Calculated properties

formula, symmetry, system, theory, result
Cs8 In3 Tl3, No. 146, -, GGA-PBE, net magnetic moment μ 0.00 μ_B/atom
Rb3KNa2P2, P3m1, -, r²SCAN+rVV10, ΔHf -0.38 eV atom⁻¹
LuPdP, Pnma, -, r²SCAN, mass density 10.17 g/cm³; cohesive energy (E_coh) 5.28 eV atom⁻¹; N(EF) 0.03 per eV per atom
Ag1 Cs1 Cu1 F5, No. 15, -, r²SCAN, net magnetic moment μ 0.00 μ_B/atom
Ru4 Sb1 Te7, No. 146, -, vdW-DF-cx, cell volume per atom 21.9 Å³/atom
P3 Ti3 V2, No. 193, -, GGA-PBE, cell volume per atom 13.6 Å³/atom
K2Cu3GaTe4, C222, -, r²SCAN, mass density 5.24 g/cm³; cohesive energy (E_coh) 3.07 eV atom⁻¹
Ag1 F7 V1, No. 63, -, r²SCAN+U, theoretical direct band gap 1.08 eV
As2 Cd1 Ra2, No. 62, -, r²SCAN+rVV10, cell volume per atom 35.1 Å³/atom
LiEuBr3, Pnma, -, r²SCAN, ΔHf -2.09 eV atom⁻¹
Br6 Rb2 Zr1, No. 87, -, r²SCAN+rVV10, net magnetic moment μ 0.00 μ_B/atom
LaVO3, Imma, -, r²SCAN, mass density 6.58 g/cm³; cohesive energy (E_coh) 6.71 eV atom⁻¹
Ge1 Sr1 Te3, No. 148, -, r²SCAN+rVV10, mass density 5.17 g/cm³; signed distance to the hull of all other phases (positive above) 173 meV/atom; cohesive energy (E_coh) 3.36 eV atom⁻¹; N(EF) 0.69 per eV per atom
K1 Ni2 P2, No. 12, spin-paired calculation, r²SCAN+rVV10, cell volume per atom 18.5 Å³/atom
MnVO4, Imma, -, r²SCAN+U, largest local moment 3.29 Bohr magnetons; saturation magnetic polarisation Js 0.00 T; energy gain of the FM state over the most stable alternative spin configuration -36 meV per magnetic atom
Fe1 Hf2 Si2, No. 12, -, r²SCAN, volume increase of the magnetic state relative to the nonmagnetic state 1.31 %; degree of lattice deformation between the magnetic and nonmagnetic structures 0.33 %